Relaxed structures from a DFT study of an O vacancy near the interface of HfO2 on GaAs(110)

They can include metastable forms and reference structures, such as a clean host or a free molecule. Learned potentials proposed many of the starting structures, and made any amorphous part.

A periodic cell (As48Ga48H4Hf39O77, charge -1, net moment 1 μB), relaxed in r2SCAN:
216
Lattice="11.3358 0 0 0 12.0234 0 -0.0142 0.5917 27.5038" pbc="T T T"
As 7.043 0.128 0.007
Ga 8.203 2.291 0.092
As 1.236 0.123 0.309
As 6.888 4.389 0.288
Ga 2.818 2.066 0.448
As 1.309 4.058 0.443
Ga 8.688 10.387 0.484
Ga 8.505 6.171 0.638
Ga 2.648 10.17 0.577
As 1.272 8.1 0.717
As 7.333 8.325 0.67
Ga 2.61 6.051 0.797
Ga 5.838 0.192 2.216
As 9.805 2.182 2.218
Ga 0.008 0.232 2.416
As 4.283 2.122 2.434
Ga 5.653 4.176 2.424
As 4.301 10.242 2.383
Ga 11.31 4.084 2.491
As 4.302 6.206 2.513
Ga 5.691 8.236 2.527
As 9.945 6.137 2.583
As 9.947 10.251 2.567
Ga 11.248 8.201 2.708
Ga 8.512 2.151 4.34
As 1.421 0.2 4.446
As 7.068 0.164 4.373
As 7.066 4.138 4.442
Ga 2.862 10.228 4.425
Ga 2.908 2.152 4.473
As 1.447 4.141 4.468
Ga 8.468 6.141 4.535
Ga 2.846 6.172 4.511
As 7.09 8.182 4.529
Ga 8.485 10.211 4.525
As 1.456 8.197 4.571
Ga 5.679 0.158 6.403
As 9.915 2.159 6.392
Ga 0.011 0.165 6.481
As 4.254 2.148 6.509
Ga 0.021 4.149 6.488
Ga 5.672 4.146 6.476
As 4.259 6.156 6.516
As 9.922 6.154 6.507
Ga 5.661 8.177 6.522
As 4.244 10.186 6.458
As 9.928 10.176 6.511
Ga 0.001 8.169 6.551
Ga 8.51 2.157 8.429
As 7.101 12.158 8.397
Ga 2.826 2.138 8.519
As 1.42 4.148 8.516
As 7.079 4.148 8.483
Ga 2.841 6.146 8.534
Ga 8.506 6.15 8.521
As 1.425 8.144 8.534
As 7.079 8.162 8.525
Ga 2.819 10.168 8.479
Ga 8.525 10.154 8.534
As 1.394 12.168 8.519
As 9.952 2.176 10.432
Ga 5.639 12.133 10.363
As 4.224 2.114 10.522
Ga 5.62 4.135 10.477
As 9.918 6.128 10.524
Ga 5.643 8.16 10.532
As 9.967 10.119 10.541
As 4.185 10.151 10.501
Ga 0.06 4.158 10.579
As 4.231 6.145 10.555
Ga 0.03 8.103 10.56
Ga 11.329 12.173 10.571
As 7.237 12.122 12.207
Ga 8.465 2.219 12.356
As 7.01 4.158 12.476
Ga 8.453 6.124 12.502
As 7.031 8.131 12.54
Ga 8.528 10.059 12.535
Ga 2.694 10.165 12.51
Ga 2.881 2.131 12.62
As 1.441 8.058 12.579
As 1.353 12.205 12.633
As 1.406 4.094 12.652
Ga 2.897 6.05 12.662
Ga 5.635 12.046 13.933
Ga 11.151 8.075 14.415
As 4.097 10.199 14.434
As 9.531 2 14.549
As 9.836 6.02 14.498
Ga 11.067 12.15 14.539
As 4.335 2.021 14.587
Ga 5.663 4.131 14.555
Ga 5.582 8.225 14.55
As 9.811 10.078 14.655
As 4.213 6.15 14.771
H 8.342 1.135 14.961
Ga 0.436 4.398 14.988
O 6.427 11.603 15.608
H 6.494 8.439 15.799
O 7.022 4.139 15.957
O 0.455 8.058 16.326
O 0.194 0.628 16.41
Hf 4.389 11.919 16.632
Hf 8.347 5.605 16.728
Hf 1.623 6.364 16.806
O 8.663 7.916 17.205
Hf 10.465 2.352 17.26
Hf 10.234 9.082 17.315
O 9.057 3.823 17.363
O 6.534 6.309 17.429
Hf 7.269 11.65 17.361
O 3.128 1.195 17.497
O 5.88 1.212 17.451
O 2.743 10.758 17.485
O 8.543 1.313 17.599
Hf 6.978 2.872 17.61
O 2.888 4.927 17.593
O 3.215 7.501 17.628
O 5.106 3.807 17.847
O 5.388 10.535 17.844
O 9.001 10.674 17.792
O 0.287 5.654 17.984
Hf 4.652 5.937 17.989
Hf 1.316 12.233 18.03
O 1.112 2.53 18.108
Hf 3.209 3.051 18.343
Hf 3.708 9.321 18.494
O 8.743 5.985 18.741
O 0.05 10.52 18.702
Hf 7.422 7.586 18.909
O 10.824 1.086 18.986
O 10.647 7.993 19.05
O 5.259 7.774 19.212
O 7.315 11.841 19.47
Hf 9.41 11.805 19.517
Hf 10.577 5.935 19.628
O 7.168 3.26 19.65
O 10.501 3.688 19.772
O 2.141 9.104 19.859
O 7.655 9.29 19.858
O 1.923 0.733 19.971
O 4.334 2.183 20.038
O 2.251 3.817 20.002
O 4.892 5.261 19.97
O 4.184 10.407 20.222
Hf 0.7 2.49 20.354
Hf 0.147 9.224 20.367
Hf 6.286 10.543 20.585
O 7.231 6.852 20.815
O 8.995 1.348 20.909
Hf 5.535 3.485 20.944
Hf 8.806 3.486 20.901
O 0.663 6.416 21.049
O 10.11 10.697 21.068
Hf 3.476 0.628 21.226
O 9.384 5.402 21.236
Hf 5.248 6.84 21.243
O 3.278 7.11 21.446
Hf 2.274 5.197 21.549
O 5.42 12.156 21.581
O 10.055 8.124 21.673
Hf 3.118 9.206 21.738
O 5.283 8.865 21.864
O 0.184 1.335 22.037
O 0.937 3.731 22.106
O 7.22 4.377 22.109
O 4.111 4.311 22.236
O 1.135 8.971 22.235
O 7.518 10.895 22.307
O 2.912 1.894 22.6
Hf 8.158 6.315 22.58
O 3.06 11.101 22.573
O 5.935 2.353 22.696
Hf 9.186 9.639 22.718
Hf 9.69 0.946 22.805
O 9.334 3.043 22.828
Hf 0.195 7.293 23.049
O 5.865 6.542 23.172
O 7.736 8.32 23.324
O 1.786 5.941 23.377
Hf 6.263 12.305 23.37
O 9.983 6.11 23.621
Hf 0.971 2.443 23.711
O 10.033 11.194 23.775
Hf 5.797 8.686 23.896
O 3.528 8.856 23.94
O 7.923 1.171 23.999
Hf 4.23 3.076 23.953
Hf 7.599 3.214 23.975
O 10.236 8.651 24.176
O 5.542 10.64 24.29
O 4.607 0.993 24.491
O 7.809 5.358 24.477
O 10.725 1.488 24.572
Hf 3.428 11.424 24.557
O 1.722 12.468 24.668
O 2.429 3.249 24.834
O 4.008 5.078 24.786
O 0.184 4.266 24.883
O 5.929 3.565 25.004
Hf 5.821 5.717 25.186
O 0.868 7.317 25.161
Hf 2.027 5.285 25.275
O 0.945 9.911 25.333
Hf 9.814 5.12 25.368
Hf 11.293 11.712 25.378
O 5.691 7.657 25.554
Hf 2.538 8.574 25.657
O 8.813 3.399 25.775
Hf 10.713 8.611 26.072
O 3.409 10.345 26.312
O 3.096 6.805 26.422
O 9.731 6.81 26.57
O 9.992 10.47 26.591
H 3.867 2.637 26.806
H 6.411 8.866 26.983

A periodic cell (As48Ga48H4Hf39O77, charge +2), relaxed in r2SCAN:
216
Lattice="11.3358 0 0 0 12.0234 0 -0.0142 0.5917 27.5038" pbc="T T T"
Ga 8.202 2.263 0.117
As 1.236 0.103 0.307
As 6.889 4.363 0.289
Ga 2.813 2.048 0.433
As 1.295 4.039 0.422
Ga 8.676 10.374 0.482
Ga 8.484 6.163 0.627
Ga 2.649 10.152 0.581
As 1.285 8.075 0.716
As 7.321 8.319 0.661
Ga 2.611 6.018 0.797
Ga 5.823 0.182 2.19
As 9.8 2.17 2.2
Ga 11.333 0.221 2.404
As 4.274 2.113 2.417
Ga 5.638 4.164 2.413
As 4.295 10.234 2.378
Ga 11.286 4.084 2.461
As 4.301 6.197 2.503
Ga 5.681 8.231 2.512
As 9.927 6.134 2.565
As 9.94 10.245 2.555
Ga 11.23 8.193 2.69
As 7.053 0.161 4.347
Ga 8.488 2.147 4.299
As 1.411 0.201 4.43
Ga 2.891 2.151 4.442
As 1.439 4.144 4.421
As 7.054 4.137 4.427
Ga 2.843 10.228 4.399
Ga 8.445 6.144 4.508
Ga 2.829 6.176 4.477
As 1.444 8.197 4.546
As 7.079 8.185 4.514
Ga 8.469 10.212 4.499
As 9.905 2.165 6.337
Ga -0.004 0.172 6.449
Ga 5.655 0.162 6.36
Ga -0.004 4.16 6.408
Ga 5.648 4.155 6.442
As 4.225 10.195 6.432
As 4.24 2.155 6.48
As 4.248 6.168 6.481
As 9.909 6.165 6.476
Ga 5.639 8.191 6.488
Ga 11.319 8.181 6.508
As 9.917 10.188 6.487
Ga 8.478 2.168 8.329
As 1.424 4.168 8.42
Ga 2.805 10.189 8.439
As 7.082 12.171 8.356
Ga 2.814 2.145 8.475
As 7.06 4.163 8.455
Ga 2.827 6.178 8.473
Ga 8.473 6.169 8.46
As 1.41 8.168 8.496
As 7.066 8.185 8.495
Ga 8.504 10.175 8.485
As 1.376 12.185 8.505
As 9.907 2.184 10.34
Ga 5.636 12.159 10.315
Ga -0.001 4.172 10.388
Ga 5.612 4.162 10.445
As 4.222 2.136 10.488
As 4.241 6.183 10.491
As 9.895 6.162 10.473
Ga 0.004 8.145 10.492
Ga 5.649 8.198 10.495
As 9.935 10.143 10.514
As 4.188 10.183 10.462
Ga 11.299 12.191 10.535
Ga 8.357 2.231 12.198
As 7.202 12.122 12.206
As 1.528 4.139 12.391
Ga 8.397 6.175 12.407
As 6.965 4.201 12.499
As 1.439 8.137 12.503
Ga 8.529 10.082 12.514
Ga 2.726 10.224 12.457
Ga 2.915 2.075 12.584
Ga 2.916 6.175 12.551
As 6.984 8.17 12.566
As 1.324 12.226 12.63
Ga 11.063 4.259 13.914
Ga 5.643 12.075 13.964
As 9.873 2.179 14.164
Ga 11.259 8.236 14.391
As 4.066 10.241 14.429
As 9.824 6.195 14.489
As 4.292 2.035 14.603
Ga 5.603 4.134 14.591
Ga 5.497 8.249 14.571
Ga 11.155 12.148 14.648
As 4.063 6.173 14.732
As 9.783 10.142 14.688
H 8.869 2.428 15.262
O 6.476 11.634 15.608
H 6.39 8.365 15.846
O 6.993 4.128 15.962
O 0.512 8.072 16.288
O 0.099 0.69 16.498
Hf 4.378 11.905 16.641
Hf 8.34 5.602 16.741
Hf 1.748 6.448 16.817
O 8.672 7.88 17.187
O 9.089 3.802 17.263
Hf 10.252 9.063 17.334
Hf 7.253 11.609 17.394
O 3.093 1.164 17.489
O 5.866 1.196 17.461
O 2.912 4.884 17.508
O 6.535 6.264 17.458
O 2.758 10.726 17.511
Hf 10.403 2.3 17.635
Hf 6.945 2.852 17.627
O 8.535 1.305 17.657
O 0.321 5.596 17.828
O 3.168 7.451 17.764
O 5.392 10.514 17.808
O 9.001 10.646 17.811
O 5.101 3.786 17.877
Hf 4.685 5.874 18.071
Hf 1.305 12.159 18.072
O 1.089 2.46 18.16
Hf 3.2 3.006 18.358
Hf 3.754 9.324 18.557
O 8.768 5.938 18.712
O 0.084 10.392 18.669
Hf 7.447 7.574 18.936
O 10.665 7.894 19.017
O 10.826 0.923 19.121
O 5.298 7.77 19.205
Hf 10.633 5.845 19.54
O 7.276 11.795 19.491
O 7.182 3.223 19.648
O 10.458 3.487 19.621
Hf 9.347 11.679 19.626
O 2.175 9.089 19.892
O 7.718 9.28 19.879
O 1.947 0.688 19.977
O 4.34 2.153 20.027
O 2.246 3.797 19.987
O 4.927 5.237 19.99
O 4.224 10.388 20.246
Hf 0.743 2.41 20.435
Hf 0.177 9.098 20.377
Hf 6.313 10.49 20.676
O 7.265 6.807 20.805
Hf 8.809 3.418 20.928
O 8.971 1.259 20.956
Hf 5.548 3.433 20.974
O 0.696 6.389 20.955
O 10.164 10.573 21.08
Hf 3.507 0.586 21.249
O 9.459 5.309 21.166
Hf 5.281 6.804 21.294
O 3.308 7.07 21.442
Hf 2.281 5.177 21.547
O 5.446 12.12 21.619
O 10.058 8.029 21.696
Hf 3.131 9.164 21.787
O 5.314 8.827 21.877
O 0.18 1.29 22.077
O 0.912 3.698 22.085
O 7.259 4.348 22.098
O 4.124 4.285 22.223
O 1.151 8.898 22.243
O 7.563 10.867 22.337
O 2.909 1.877 22.571
Hf 8.223 6.268 22.562
O 3.067 11.066 22.586
O 5.949 2.329 22.699
O 9.347 3.001 22.841
Hf 9.22 9.572 22.752
Hf 9.682 0.897 22.868
Hf 0.205 7.241 23.082
O 5.89 6.503 23.185
O 7.756 8.264 23.322
O 1.781 5.888 23.362
Hf 6.271 12.283 23.422
O 10.014 6.024 23.602
Hf 0.95 2.428 23.75
O 10.049 11.144 23.796
Hf 5.82 8.649 23.928
O 3.55 8.798 23.942
O 7.929 1.149 24.042
Hf 4.237 3.056 23.959
Hf 7.627 3.198 24.013
O 10.266 8.586 24.189
O 5.549 10.606 24.299
O 4.605 0.973 24.491
O 7.833 5.336 24.473
O 10.72 1.452 24.608
Hf 3.421 11.408 24.579
O 1.727 12.461 24.672
O 2.439 3.224 24.825
O 4.022 5.053 24.778
O 0.195 4.219 24.879
O 5.939 3.534 25.005
Hf 5.838 5.68 25.214
O 0.891 7.268 25.164
Hf 2.045 5.259 25.287
O 0.964 9.878 25.328
Hf 9.833 5.088 25.39
Hf 11.311 11.674 25.409
O 5.709 7.62 25.571
Hf 2.556 8.542 25.675
O 8.826 3.378 25.784
Hf 10.732 8.579 26.105
O 3.423 10.319 26.314
O 3.118 6.77 26.423
O 9.736 6.79 26.569
O 10.006 10.431 26.6
H 3.864 2.623 26.791
H 6.389 8.893 26.983
As 7.02 0.703 27.49

A periodic cell (As48Ga48H4Hf39O77, charge -1, net moment 1 μB), relaxed in r2SCAN:
216
Lattice="11.3358 0 0 0 12.0234 0 -0.0142 0.5917 27.5038" pbc="T T T"
As 7.05 0.127 0.001
Ga 8.21 2.291 0.09
As 1.245 0.121 0.306
As 6.894 4.389 0.281
Ga 2.828 2.065 0.444
As 1.319 4.057 0.44
Ga 8.694 10.387 0.484
Ga 8.511 6.17 0.635
Ga 2.658 10.169 0.575
As 1.282 8.098 0.714
As 7.34 8.324 0.666
Ga 2.621 6.049 0.796
Ga 5.847 0.191 2.212
As 9.814 2.182 2.206
Ga 0.016 0.231 2.413
As 4.292 2.121 2.429
Ga 5.661 4.175 2.419
As 4.31 10.241 2.38
Ga 11.318 4.085 2.488
As 4.311 6.206 2.512
Ga 5.7 8.235 2.524
As 9.952 6.137 2.578
As 9.955 10.251 2.565
Ga 11.255 8.201 2.705
Ga 8.52 2.15 4.327
As 1.43 0.2 4.441
As 7.076 0.163 4.367
As 7.073 4.137 4.436
Ga 2.87 10.227 4.421
Ga 2.917 2.151 4.469
As 1.456 4.141 4.464
Ga 8.476 6.139 4.532
Ga 2.854 6.172 4.51
As 7.099 8.181 4.526
Ga 8.493 10.21 4.524
As 1.463 8.196 4.567
Ga 5.686 0.156 6.399
As 9.925 2.159 6.371
Ga 0.02 0.164 6.476
As 4.263 2.148 6.503
Ga 0.031 4.149 6.487
Ga 5.68 4.148 6.472
As 4.265 6.155 6.516
As 9.931 6.152 6.504
Ga 0.009 8.167 6.549
Ga 5.669 8.175 6.52
As 4.252 10.184 6.453
As 9.936 10.176 6.51
Ga 8.52 2.155 8.402
As 7.11 12.158 8.389
Ga 2.834 2.139 8.514
As 1.426 4.147 8.518
As 7.087 4.148 8.477
Ga 2.849 6.144 8.539
Ga 8.518 6.146 8.52
As 1.431 8.142 8.531
As 7.09 8.158 8.522
Ga 2.825 10.166 8.473
Ga 8.532 10.153 8.533
As 1.404 12.167 8.512
As 9.95 2.167 10.399
Ga 5.644 12.136 10.354
As 4.232 2.119 10.515
Ga 5.627 4.139 10.474
As 9.929 6.123 10.524
Ga 5.653 8.16 10.528
As 9.98 10.119 10.538
As 4.2 10.15 10.488
Ga 0.067 4.147 10.59
As 4.234 6.149 10.565
Ga 0.039 8.102 10.56
Ga 0.005 12.176 10.566
As 7.235 12.1 12.205
Ga 8.45 2.18 12.32
As 7.023 4.144 12.466
Ga 8.461 6.118 12.5
As 7.043 8.129 12.536
Ga 8.546 10.054 12.533
Ga 2.724 10.17 12.5
Ga 2.882 2.136 12.609
As 1.454 8.075 12.58
As 1.377 12.198 12.627
As 1.417 4.106 12.669
Ga 2.9 6.059 12.68
Ga 5.642 12.055 13.933
As 9.963 2.322 14.23
Ga 11.173 8.129 14.424
As 4.111 10.203 14.441
Ga 5.669 4.138 14.536
As 9.836 6.088 14.502
Ga 5.602 8.232 14.549
As 4.341 2.027 14.575
Ga 11.085 12.222 14.551
As 9.815 10.15 14.668
As 4.234 6.156 14.78
Ga 0.372 4.368 15.012
H 8.895 2.055 15.287
O 6.46 11.652 15.6
H 6.521 8.457 15.792
O 7.022 4.152 15.942
O 0.459 8.084 16.342
O 0.129 0.694 16.453
Hf 4.393 11.946 16.626
Hf 8.34 5.63 16.711
Hf 1.611 6.367 16.794
O 8.659 7.943 17.207
O 9.046 3.845 17.335
Hf 10.237 9.1 17.317
Hf 10.479 2.408 17.399
O 6.532 6.328 17.421
Hf 7.276 11.674 17.359
O 3.116 1.216 17.484
O 5.874 1.229 17.46
O 2.74 10.781 17.482
O 8.541 1.344 17.579
Hf 6.97 2.895 17.599
O 2.878 4.941 17.609
O 3.22 7.52 17.61
O 5.104 3.825 17.838
O 5.39 10.551 17.826
O 9.004 10.693 17.8
O 0.266 5.64 17.966
Hf 4.645 5.959 17.975
Hf 1.31 12.245 18.032
O 1.122 2.527 18.158
Hf 3.221 3.064 18.351
Hf 3.711 9.336 18.477
O 8.741 5.998 18.727
O 0.053 10.512 18.702
Hf 7.424 7.6 18.901
O 10.83 1.065 19.034
O 10.645 7.989 19.048
O 5.262 7.788 19.209
Hf 9.406 11.781 19.541
O 7.317 11.85 19.472
O 7.172 3.265 19.643
Hf 10.575 5.944 19.608
O 10.483 3.631 19.701
O 2.15 9.105 19.854
O 7.669 9.3 19.862
O 1.929 0.724 19.975
O 4.342 2.187 20.034
O 2.26 3.817 20.015
O 4.897 5.268 19.963
O 4.19 10.416 20.214
Hf 0.717 2.48 20.38
Hf 0.158 9.21 20.364
Hf 6.29 10.546 20.585
O 7.242 6.854 20.807
O 8.987 1.333 20.924
Hf 5.539 3.495 20.941
Hf 8.807 3.467 20.894
O 0.668 6.42 21.033
O 10.125 10.678 21.076
Hf 3.486 0.629 21.224
O 9.403 5.374 21.217
Hf 5.256 6.845 21.233
O 3.285 7.111 21.446
Hf 2.276 5.206 21.545
O 5.428 12.157 21.583
O 10.053 8.108 21.676
Hf 3.125 9.208 21.731
O 5.289 8.87 21.858
O 0.184 1.33 22.051
O 0.922 3.736 22.102
O 7.229 4.377 22.099
O 4.114 4.314 22.232
O 1.141 8.966 22.23
O 7.528 10.895 22.309
O 2.907 1.9 22.588
Hf 8.173 6.31 22.563
O 3.065 11.102 22.568
O 5.939 2.356 22.691
Hf 9.192 9.631 22.722
Hf 9.688 0.942 22.82
O 9.337 3.04 22.826
Hf 0.2 7.29 23.048
O 5.87 6.543 23.162
O 7.742 8.313 23.32
O 1.785 5.936 23.374
Hf 6.268 12.306 23.372
O 9.992 6.099 23.609
Hf 0.966 2.449 23.717
O 10.035 11.189 23.782
Hf 4.232 3.078 23.946
Hf 5.803 8.687 23.89
O 3.534 8.857 23.935
O 7.923 1.174 24.007
Hf 7.602 3.218 23.971
O 10.244 8.644 24.176
O 5.547 10.64 24.288
O 4.606 0.993 24.482
O 7.814 5.36 24.465
O 10.727 1.488 24.583
Hf 3.429 11.423 24.554
O 1.726 12.471 24.665
O 2.433 3.25 24.83
O 4.011 5.081 24.779
O 0.187 4.263 24.883
O 5.931 3.568 24.997
Hf 5.825 5.719 25.177
O 0.877 7.314 25.159
Hf 2.033 5.286 25.276
O 0.954 9.909 25.329
Hf 9.816 5.12 25.362
Hf 11.301 11.71 25.382
O 5.694 7.658 25.547
Hf 2.548 8.573 25.655
O 8.815 3.402 25.768
Hf 10.723 8.608 26.074
O 3.417 10.345 26.308
O 3.105 6.804 26.419
O 9.738 6.809 26.565
O 10.003 10.466 26.592
H 3.873 2.636 26.797
H 6.418 8.867 26.978

A periodic cell (As48Ga48H4Hf39O77, charge -2), relaxed in r2SCAN:
216
Lattice="11.3358 0 0 0 12.0234 0 -0.0142 0.5917 27.5038" pbc="T T T"
As 7.05 0.14 0.011
Ga 8.207 2.308 0.081
As 1.24 0.136 0.31
As 6.892 4.405 0.285
As 1.319 4.071 0.449
Ga 2.823 2.079 0.453
Ga 8.695 10.399 0.482
Ga 8.516 6.181 0.64
Ga 2.652 10.182 0.575
As 1.273 8.114 0.717
As 7.34 8.333 0.671
Ga 2.615 6.068 0.795
Ga 5.847 0.203 2.222
As 9.812 2.193 2.221
Ga 0.015 0.243 2.419
As 4.291 2.133 2.438
Ga 5.663 4.187 2.424
As 4.307 10.252 2.384
Ga 11.322 4.093 2.498
As 4.307 6.216 2.515
Ga 5.699 8.245 2.53
As 9.954 6.146 2.587
As 9.953 10.26 2.569
Ga 11.257 8.212 2.712
Ga 8.523 2.16 4.348
As 1.428 0.208 4.45
As 7.077 0.172 4.379
As 7.073 4.146 4.444
Ga 2.872 10.235 4.431
Ga 2.918 2.16 4.481
As 1.453 4.148 4.481
Ga 8.478 6.148 4.543
Ga 2.855 6.179 4.519
As 7.098 8.189 4.533
Ga 8.494 10.218 4.531
As 1.463 8.204 4.576
Ga 5.69 0.164 6.413
As 9.922 2.165 6.404
Ga 0.02 0.17 6.489
As 4.262 2.154 6.516
Ga 0.032 4.155 6.512
Ga 5.682 4.152 6.483
As 4.265 6.16 6.526
As 9.929 6.158 6.518
Ga 5.671 8.18 6.532
As 4.253 10.191 6.464
As 9.935 10.181 6.517
Ga 0.01 8.172 6.56
Ga 8.521 2.162 8.45
As 7.109 12.161 8.407
Ga 2.832 2.144 8.531
As 1.423 4.152 8.544
As 7.086 4.152 8.489
Ga 8.519 6.15 8.543
As 1.43 8.143 8.542
As 7.089 8.163 8.535
Ga 2.824 10.168 8.488
Ga 8.534 10.156 8.546
As 1.401 12.171 8.522
Ga 2.852 6.146 8.554
Ga 5.635 12.13 10.37
As 4.226 2.117 10.53
As 9.963 2.179 10.452
Ga 5.62 4.14 10.482
As 9.926 6.119 10.547
Ga 5.646 8.155 10.543
As 4.184 10.148 10.509
As 9.979 10.117 10.548
Ga 0.088 4.156 10.644
As 4.229 6.146 10.58
Ga 0.038 8.093 10.577
Ga 0 12.175 10.579
As 7.232 12.112 12.206
Ga 8.466 2.204 12.375
As 7.022 4.149 12.466
Ga 8.466 6.113 12.542
As 7.047 8.128 12.54
Ga 8.536 10.058 12.545
Ga 2.684 10.156 12.524
Ga 2.872 2.153 12.632
As 1.442 8.046 12.594
As 1.361 12.211 12.634
Ga 2.888 6.027 12.717
As 1.387 4.094 12.752
Ga 5.622 12.036 13.929
Ga 11.136 8.052 14.418
As 4.092 10.189 14.438
Ga 5.686 4.134 14.546
As 9.862 5.998 14.519
Ga 11.07 12.166 14.532
As 9.434 1.929 14.59
As 4.349 2.023 14.581
Ga 5.603 8.227 14.551
As 9.827 10.081 14.647
As 4.26 6.147 14.798
H 8.308 0.928 14.891
Ga 0.444 4.321 15.167
O 6.388 11.583 15.615
H 6.52 8.474 15.79
O 7.039 4.151 15.951
O 0.453 8.09 16.329
O 0.215 0.615 16.389
Hf 4.396 11.931 16.639
Hf 8.36 5.611 16.729
Hf 1.593 6.38 16.805
Hf 10.482 2.402 17.145
O 8.672 7.936 17.209
Hf 10.238 9.103 17.309
Hf 7.287 11.682 17.342
O 5.88 1.223 17.449
O 9.043 3.83 17.396
O 6.547 6.332 17.422
O 3.147 1.219 17.5
O 2.742 10.784 17.483
O 8.528 1.323 17.557
Hf 6.986 2.885 17.601
O 2.876 4.972 17.632
O 3.255 7.548 17.587
O 5.107 3.829 17.825
O 9.009 10.692 17.785
O 5.39 10.552 17.875
O 0.239 5.661 17.966
Hf 4.647 5.976 17.954
Hf 1.322 12.279 18.017
O 1.141 2.551 18.098
Hf 3.217 3.084 18.337
Hf 3.705 9.341 18.48
O 0.046 10.561 18.713
O 8.742 6.007 18.752
Hf 7.427 7.603 18.9
O 10.836 1.134 18.963
O 10.66 8.023 19.052
O 5.262 7.791 19.217
Hf 9.44 11.842 19.487
O 7.336 11.864 19.456
O 7.168 3.276 19.648
Hf 10.578 5.963 19.63
O 10.519 3.739 19.803
O 2.14 9.115 19.856
O 7.653 9.304 19.858
O 1.927 0.745 19.976
O 4.335 2.204 20.04
O 2.255 3.833 20.006
O 4.89 5.276 19.963
O 4.171 10.436 20.226
Hf 0.699 2.51 20.328
Hf 0.149 9.261 20.362
Hf 6.284 10.571 20.545
O 7.231 6.874 20.815
O 9.007 1.379 20.894
Hf 5.536 3.511 20.932
Hf 8.811 3.512 20.889
O 0.665 6.431 21.058
O 10.108 10.736 21.066
Hf 3.48 0.643 21.217
O 9.379 5.432 21.242
Hf 5.247 6.862 21.22
Hf 2.279 5.211 21.547
O 3.278 7.129 21.451
O 5.428 12.179 21.565
O 10.06 8.153 21.666
Hf 3.121 9.226 21.728
O 5.28 8.887 21.857
O 0.192 1.353 22.027
O 0.952 3.747 22.113
O 7.219 4.394 22.105
O 4.111 4.323 22.24
O 1.136 8.998 22.235
O 7.517 10.914 22.292
O 2.92 1.902 22.608
Hf 8.153 6.336 22.575
O 3.069 11.119 22.575
O 5.94 2.37 22.694
Hf 9.184 9.666 22.703
Hf 9.698 0.966 22.785
O 9.335 3.062 22.82
Hf 0.198 7.315 23.038
O 5.864 6.562 23.164
O 7.738 8.342 23.319
O 1.79 5.964 23.379
Hf 6.271 12.319 23.352
O 9.984 6.137 23.622
Hf 0.985 2.453 23.698
O 10.035 11.214 23.768
Hf 4.234 3.089 23.949
Hf 5.8 8.705 23.881
O 3.53 8.878 23.941
O 7.928 1.187 23.988
Hf 7.597 3.228 23.958
O 10.231 8.675 24.171
O 5.551 10.657 24.287
O 4.619 1.008 24.492
O 7.811 5.372 24.471
O 10.734 1.506 24.561
Hf 3.44 11.441 24.553
O 1.728 12.477 24.671
O 2.433 3.265 24.836
O 4.009 5.095 24.785
O 0.187 4.288 24.887
O 5.933 3.585 25
Hf 5.823 5.738 25.168
O 0.867 7.338 25.16
Hf 2.028 5.301 25.268
O 0.944 9.926 25.335
Hf 9.813 5.137 25.358
Hf 11.293 11.731 25.366
O 5.696 7.676 25.546
Hf 2.538 8.592 25.65
O 8.816 3.414 25.772
Hf 10.713 8.627 26.06
O 3.411 10.36 26.312
O 3.095 6.824 26.421
O 9.734 6.823 26.569
O 9.993 10.489 26.587
H 3.872 2.648 26.811
H 6.42 8.863 26.982
